Computed values

* interstitial O in loosely packed, low-density amorphous InGaZnO4 (4.75 g/cm³), charge -2, as an oxide ion, with O bonded to Ga at 1.75 Å, In at 2.00 Å: r2SCAN meta-GGA (remark: a learned potential made the glass) highest harmonic wavenumber of the defect with the host atoms frozen 802 cm^-1, Bader partial charge on that oxygen -1.27 e